Simulation summary

Compound  Symmetry  Case  Method  Calculated Eg(surface) [eV]
(210)-oriented ordered In0.5Al0.5Cl2 surface  Pnma  outermost layer Cl, subsurface Cl and Cl  r2SCAN+rVV10  4.24
BaYAgSe3  Cmcm  (001) surface, ending in half a plane of BaAgSe over Se  r2SCAN+rVV10  1.42
MgBeO2  Pna21  (010) surface, ending in O over MgBe  r2SCAN meta-GGA  4.94
(20-1)-oriented IInTe surface  P21/c  outermost layer I, subsurface Te and In  r2SCAN+rVV10  1.65